Compound, System, Method, Remark, Total electron-impact ionization cross section Q_ion(70 eV) [Å²], Total electron-impact ionization cross section Q_ion(100 eV) [Å²], Total electron-impact ionization cross section Q_ion(200 eV) [Å²], Total electron-impact ionization cross section Q_ion(500 eV) [Å²], Total electron-impact ionization cross section Q_ion(1000 eV) [Å²]
gaseous BeI2, name: beryllium diiodide, binary-encounter-Bethe (BEB) theory on Hartree-Fock orbitals with an ωB97M-V threshold, not checked against measurements, 12.0, 10.9, 7.78, 4.23, 2.49
gaseous MgCp(SMe), name: (cyclopentadienyl)(methanethiolato)magnesium, binary-encounter-Bethe (BEB) theory on Hartree-Fock orbitals with an ωB97M-V threshold, not checked against measurements, 20.2, 19.2, 14.7, 8.44, 5.06
gaseous RuHCl3, name: trichlorohydridoruthenium, binary-encounter-Bethe (BEB) theory on Hartree-Fock orbitals with an ωB97M-V threshold, not checked against measurements; Hartree-Fock's electronic state may differ from DFT's; a ground state's spin is unsure, 14.0, 13.7, 10.9, 6.39, 3.87
gaseous FeH(CO)4, name: tetracarbonylhydridoiron, binary-encounter-Bethe (BEB) theory on Hartree-Fock orbitals with an ωB97M-V threshold, not checked against measurements; its ionization threshold is unsure; Hartree-Fock's electronic state may differ from DFT's, 12.3, 13.0, 11.7, 7.61, 4.82
gaseous Hf(SiH3)Cl3, name: trichloro(silyl)hafnium, binary-encounter-Bethe (BEB) theory on Hartree-Fock orbitals with an ωB97M-V threshold, not checked against measurements; Hartree-Fock's electronic state may differ from DFT's, 16.8, 16.0, 12.3, 7.05, 4.23
gaseous Co(PF3)3, name: tris(trifluorophosphine)cobalt, binary-encounter-Bethe (BEB) theory on Hartree-Fock orbitals with an ωB97M-V threshold, not checked against measurements; Hartree-Fock's electronic state may differ from DFT's, 15.8, 17.2, 16.2, 10.9, 7.03
gaseous AsH2(NHMe), name: (methylamino)arsine, binary-encounter-Bethe (BEB) theory on Hartree-Fock orbitals with an ωB97M-V threshold, not checked against measurements, 9.91, 9.45, 7.28, 4.17, 2.50
gaseous TeMe(NCO), name: (isocyanato)(methyl)tellurium, binary-encounter-Bethe (BEB) theory on Hartree-Fock orbitals with an ωB97M-V threshold, not checked against measurements, 11.6, 11.2, 8.90, 5.23, 3.17
gaseous Ni(NH2)2, name: diamidonickel, binary-encounter-Bethe (BEB) theory on Hartree-Fock orbitals with an ωB97M-V threshold, not checked against measurements; its ionization threshold is unsure; Hartree-Fock's electronic state may differ from DFT's, 8.10, 8.14, 6.95, 4.45, 2.82
gaseous BiPh3, name: triphenylbismuth, binary-encounter-Bethe (BEB) theory on Hartree-Fock orbitals with an ωB97M-V threshold, not checked against measurements, 42.4, 40.9, 31.9, 18.5, 11.2
gaseous Se(SiMe3)2, name: bis(trimethylsilyl)selenium, binary-encounter-Bethe (BEB) theory on Hartree-Fock orbitals with an ωB97M-V threshold, not checked against measurements, 28.0, 26.7, 20.5, 11.7, 6.99
gaseous SnF2I, name: difluoroiodotin, binary-encounter-Bethe (BEB) theory on Hartree-Fock orbitals with an ωB97M-V threshold, not checked against measurements, 9.46, 9.20, 7.37, 4.41, 2.70
gaseous RhMeF, name: fluoro(methyl)rhodium, binary-encounter-Bethe (BEB) theory on Hartree-Fock orbitals with an ωB97M-V threshold, not checked against measurements; Hartree-Fock's electronic state may differ from DFT's, 9.04, 9.15, 7.78, 4.85, 3.02
gaseous SiFClBr, name: bromochlorofluorosilyl radical, binary-encounter-Bethe (BEB) theory on Hartree-Fock orbitals with an ωB97M-V threshold, not checked against measurements, 10.1, 9.76, 7.68, 4.49, 2.72
gaseous ZnCl(Me-amd), "name: chloro(N,N'-dimethylacetamidinato)zinc", binary-encounter-Bethe (BEB) theory on Hartree-Fock orbitals with an ωB97M-V threshold, not checked against measurements, 19.2, 19.0, 15.5, 9.47, 5.87
gaseous AsCl, name: arsenic monochloride, binary-encounter-Bethe (BEB) theory on Hartree-Fock orbitals with an ωB97M-V threshold, not checked against measurements, 7.24, 6.73, 4.99, 2.77, 1.64
gaseous NiCl2(NCMe), name: (acetonitrile)dichloronickel, binary-encounter-Bethe (BEB) theory on Hartree-Fock orbitals with an ωB97M-V threshold, not checked against measurements; Hartree-Fock's electronic state may differ from DFT's, 14.6, 14.4, 11.8, 7.19, 4.45
gaseous Si(vinyl)Cl2, name: dichloro(vinyl)silicon, binary-encounter-Bethe (BEB) theory on Hartree-Fock orbitals with an ωB97M-V threshold, not checked against measurements, 13.7, 13.1, 10.1, 5.79, 3.47
gaseous SbH2(SiMe3), name: dihydrido(trimethylsilyl)antimony, binary-encounter-Bethe (BEB) theory on Hartree-Fock orbitals with an ωB97M-V threshold, not checked against measurements, 17.5, 16.5, 12.4, 7.00, 4.17
gaseous ScI2(OH), name: hydroxodiiodoscandium, binary-encounter-Bethe (BEB) theory on Hartree-Fock orbitals with an ωB97M-V threshold, not checked against measurements; Hartree-Fock's electronic state may differ from DFT's, 15.3, 14.2, 10.7, 6.05, 3.62
gaseous CH3CF=CH2, name: 2-fluoropropene, binary-encounter-Bethe (BEB) theory on Hartree-Fock orbitals with an ωB97M-V threshold, not checked against measurements, 7.64, 7.70, 6.41, 3.90, 2.41
gaseous MoSF3, name: trifluorosulfidomolybdenum, binary-encounter-Bethe (BEB) theory on Hartree-Fock orbitals with an ωB97M-V threshold, not checked against measurements; Hartree-Fock's electronic state may differ from DFT's, 8.90, 9.25, 8.11, 5.19, 3.26
gaseous iPrNH2, name: isopropylamine, binary-encounter-Bethe (BEB) theory on Hartree-Fock orbitals with an ωB97M-V threshold, not checked against measurements, 10.7, 10.5, 8.39, 4.93, 2.99
gaseous MgEt(OH), name: ethyl(hydroxo)magnesium, binary-encounter-Bethe (BEB) theory on Hartree-Fock orbitals with an ωB97M-V threshold, not checked against measurements, 10.4, 10.0, 7.87, 4.59, 2.78